We ran rev-vdW-DF2//r2SCAN+rVV10 on the ligand transfer F* + Hhfac → hfac* + HF, which hands hfac to a top Zr atom (originally bonded to 6 F) on β-ZrF4(100) (1.54 nm² cell) (remark: not checked against measurements) and found that its energy of the most strongly bound state found (relative to the separated reactants) is -1.05 eV and its reaction energy (from the most strongly bound state found to the separated products) is 0.70 eV.

When the elementary step CH₂C(O)CHC(CH)O* + * → CH₂C(O)CHC(C)O* + H* on Rh(100) is calculated with RPBE//rev-vdW-DF2 (remark: not checked against measurements), the reaction energy (each species adsorbed separately) is -0.20 eV.

We ran rev-vdW-DF2 on H at the coincidence interface of Cu(111) with two sheets of 2H-MoS2 (one solute atom per 1.04 nm², with MoS₂ strained -0.2% and -0.2% to fit a 19:12 surface-cell match at 6.6° rotation) (remark: the same calculation in r2SCAN missed its lab check; an idealized interface, with no sites tried inside the MoS2) and found that its Rice-Wang change in the work of separation per solute atom (negative if embrittling) (solute on the Cu fracture surface) is -0.57 eV.

When an O atom (bonded to 3 Ga; 3.19 Å from the defect) at an O vacancy holding one H (charge +1; as H on metal; the missing O was bonded to 1 In, 1 Ga and 1 Zn; nearest metals Ga at 1.9 Å, In at 2.2 Å, Zn at 2.2 Å, Ga at 3.4 Å and Ga at 3.6 Å) in a-InGaZnO (In:Ga:Zn = 1:4:1) is calculated with r2SCAN (remark: not checked against measurements; a learned potential made the glass; without the cell's charged background, about 0.2 eV higher per unit of positive charge; with the core hole its sign may differ), the initial-state O 1s binding-energy shift (relative to its element's mean in the defect-free film) is 0.00 eV and the initial-state O 1s binding-energy shift (relative to the same atom without the defect) is 0.01 eV.

We ran RPBE on r2SCAN+rVV10 geometries on a shorted capacitor of wurtzite Al0.67Sc0.33N (0001) on Pt(111) and under W-ended WN(0001) (8 cation planes thick, ordered alloy with zigzag chains of the rarer cation, fcc Pt and NiAs-type WN strained to fit the film, abrupt single-domain model) (remark: not checked against measurements; such voltages were far off in lab checks, mostly with the wrong sign) and found that its built-in voltage (top electron barrier minus bottom, at zero displacement field) is -0.79 V.

We ran PBE0-D3(BJ)/SMD//B3LYP-D4 on aqueous Si-Si bond cleavage of Si(OH)F-Si by HF plus H₃O⁺, ten-atom silicon cage capped with H, edge site, as on the (100) face (cluster model) (3 extra explicit H2O, [preassociated etchant] = 1 M, associative mechanism) (remark: this method missed its lab check) and found that its Gibbs energy of the reactant complex relative to the separated reactants (25 °C) is 19.3 kJ/mol, its Gibbs energy of the first transition state relative to the separated reactants (Si-F forms and H transfer, 25 °C) is 61.2 kJ/mol, its Gibbs energy of the first intermediate relative to the separated reactants (adduct, 25 °C) is 42.9 kJ/mol, its Gibbs energy of the second transition state relative to the separated reactants (Si-Si breaks and H transfer, 25 °C) is 91.3 kJ/mol, its Gibbs energy of the second intermediate relative to the separated reactants (with the bond broken and a new group on the center, 25 °C) is 76.8 kJ/mol and its Gibbs energy of the product complex relative to the separated reactants (25 °C) is -64.2 kJ/mol.

When the band of the bend of OH bonded to two Hf (the 3rd highest in wavenumber of 4 such; 2 modes per cell) at the reacting site before the step O-H* + (O)2HfCl2* → (O)3HfCl* + HCl (earlier: HfCl4 binds at O-H and loses Cl as HCl, then the grafted group loses Cl as HCl to another O-H; one surface proton had also moved) on hydroxylated monoclinic HfO2(001), with 7.6 bridging OH per nm² (1.1 nm² cell) is calculated with r2SCAN+rVV10 (remark: not checked against measurements), the infrared intensity (per cell, field normal to the surface) is 10 km/mol.

When near-interface H interstitial in the o-HfO₂(100)/a-SiO₂ stack (amorphous SiO₂ layer, 2.8 Å away from interface 2, bonded to 1 oxygen when the charge is +1, and to 1 hafnium and 1 silicon when it is -1) is calculated with HISS (remark: one site in one model; a metastable level in HSE06; its depth differs with its charge; the same calculation in HSE06 missed its lab check), the transition level above valence band of orthorhombic HfO2 (0/-1) is 3.06 eV.

When N on P's site next to interstitial H in zinc-blende InP (F-43m) (charge 0, spin 1/2, about C3v symmetry, nucleus: P with 4 In at 2.56 to 2.57 Å, 8.77 Å from the atom with the most spin, mean of 6 alike) is calculated with r2SCAN on HSE06 geometries, the net spin on the atom (in its Voronoi cell) is 0.002 electrons.

When P42/nmc tetragonal ZrO₂ containing 6.25% germanium and 6.25% titanium on the metal sites (zero stress, one Zr₂₈Ge₂Ti₂O₆₄ special quasirandom structure (SQS)) is calculated with LDA (remark: not checked against measurements), the shortest edge of the pseudocubic cell is 5.000 Å, the middle edge of the pseudocubic cell is 5.022 Å and the longest edge of the pseudocubic cell is 5.104 Å.

We ran r2SCAN on a pair of substitutional aluminum (replacing molybdenum) and interstitial hydrogen atoms in cubic molybdenum (Im3̄m, no. 229) (supercell, N_sites = 108) and found that its Al-H distance (in the most stable configuration found) is 2.83 Å.

We ran HISS on molybdenum replacing zinc in wurtzite zinc oxide (spin-polarized, total moment 0 μB at charge state +4 and 1 μB at charge state +3) (remark: an unsure charge correction; such values missed their lab check) and found that its emission width at 0 K (electron capture at charge +4) is 0.50 eV.

We ran LDA on tetragonal (P42/nmc) HfO2 with Ho on 18.8% of the cation sites and compensating vacancies on 4.69% of the O sites (stress-free, one quasi-random Hf26Ho6O61 cell) (remark: the same calculation in r2SCAN+rVV10 missed its lab check; the tetragonal cell is distorted, and is tetragonal only on average; linear only in small fields; nearer to cubic than to tetragonal) and found that its mean static permittivity (at fixed strain) is 29.8, its lowest principal static permittivity (at fixed strain) is 24.7, its middle principal static permittivity (at fixed strain) is 30.4 and its highest principal static permittivity (at fixed strain) is 34.3.

We ran r2SCAN on r2SCAN+rVV10 geometries on the reaction Si-Si + HCl → Si-Cl + H-Si of one molecule with one Si-Si bond in amorphous SiOₓ with x = 1.75 (modelled as Si40O70) (lowest found in a search over such bonds) (remark: the same calculation in r2SCAN+rVV10 missed its lab check on reaction energies; the glass is a bond-switching model) and found that its reaction energy (from the free gas and the empty glass, negative if favourable) is -0.72 eV.

When an O atom (bonded to 4 In; 3.54 Å from the defect) at interstitial H (charge +1; as a hydroxyl; nearest metals Zn at 2.5 Å, In at 2.8 Å, In at 2.9 Å, In at 3.0 Å and In at 3.0 Å) in a-InGaZnO (In:Ga:Zn = 10:1:1) is calculated with LAK on r2SCAN geometries (remark: such values missed their lab check; a learned potential made the glass; the structure isn't a minimum in HSE06; includes a lasting rearrangement of the glass), the quadrupole coupling C_Q of ¹⁷O is 0.52 MHz.

We ran HSE06 on r2SCAN+rVV10 geometries on an unsupported 8-cation-layer Hf₀.₅Zr₀.₅O₂ (100) slab cleaved from the tetragonal P42/nmc phase (indices based on a 3.6 × 3.6 × 5.2 Å unit cell, layered Hf/Zr ordering, 1 adsorbed HF per face, 37 Å² surface cell) (remark: not checked against measurements; the bare film is only metastable; it may have no barrier to the lower form; only metastable) and found that its energy change from the bare film (per HF taken up, negative if favorable) is -2.739 eV.